Simulation summary

r2SCAN on r2SCAN+rVV10 geometries gives a vacuum-separated ZrO2 (-111) slab containing 6 cation layers and constructed from the monoclinic structure (space group P21/c) (bare film, 1 Zr replaced by Nb and 1 O replaced by N per 44 Å², dopants one cation layer below the surface) (remark: the same calculation in r2SCAN+rVV10 missed its lab check) a segregation energy from the film's middle (negative if favorable) of -0.149 eV per Nb.